Simulation summary

1. HF on F-passivated α-Al2O3(0001) with 5.1 terminal and 5.1 bridging F per nm², not dissociated, surface concentration 0.73E14 cm-2: rev-vdW-DF2//r²SCAN+rVV10 (remark: not checked against measurements; a bond of the surface opens) adsorption energy, defined as E(adsorbate/surface) − E(surface) − E(free adsorbate) -0.71 eV
2. RuO4 adsorbed on α-cristobalite SiO2(101) with 4.9 Si-CH3 per nm², not dissociated, surface concentration 0.61E14 cm-2: RPA@PBEsol//r²SCAN+rVV10 (remark: not checked against measurements; at best metastable, as a reacted form is lower in r2SCAN+rVV10) adsorption energy, defined as E(adsorbate/surface) − E(surface) − E(free adsorbate) -0.22 eV
3. NH3 adsorbed on Mo(110) precovered with 7.1 NH per nm², 1.12 nm² cell: rev-vdW-DF2 (remark: this method missed its lab check on clean surfaces; the layer rearranges into a lower form than its reference; the search may have missed a lower arrangement of the layer) energy of adsorption (negative = exothermic) -0.72 eV, shift in adsorption energy vs. the clean surface (positive if weaker) 0.40 eV
4. BuSH adsorbed on Si(111), with one H on each top Si atom, not dissociated, surface concentration 0.87E14 cm-2: ωB97M-V//r²SCAN+rVV10 (remark: not checked against measurements) adsorption energy, defined as E(adsorbate/surface) − E(surface) − E(free adsorbate) -0.42 eV
5. HCOOH/hydroxylated m-ZrO2(-111), bridging OH density 4.5 nm⁻², not dissociated, surface concentration 0.75E14 cm-2: HSE06-D3//r²SCAN+rVV10 (remark: not checked against measurements; at best metastable, as a reacted form is lower in r2SCAN+rVV10; a bond of the surface opens) adsorption energy, defined as E(adsorbate/surface) − E(surface) − E(free adsorbate) -1.22 eV
6. MeSH adsorbed on bare Cu(111), coverage 1.14 per nm², intact: rev-vdW-DF2 (remark: the same calculation in r2SCAN+rVV10 missed its lab check) adsorption energy, defined as E(adsorbate/surface) − E(surface) − E(free adsorbate) -0.71 eV
7. 3-hexyne adsorbed on hydroxylated monoclinic HfO2(-111), with 2.3 terminal OH and 2.3 bridging OH per nm², coverage 0.76 per nm², intact: r²SCAN+rVV10 (remark: not checked against measurements) adsorption energy, defined as E(adsorbate/surface) − E(surface) − E(free adsorbate) -0.94 eV
8. AlCl3 on free-standing monolayer MoS2 with 1/16 of the top-layer S atoms removed, not dissociated, surface concentration 0.72E14 cm-2: r²SCAN+rVV10 (remark: not checked against measurements; counts from the monomer, though the vapour can be largely dimers) adsorption energy, defined as E(adsorbate/surface) − E(surface) − E(free adsorbate) -0.86 eV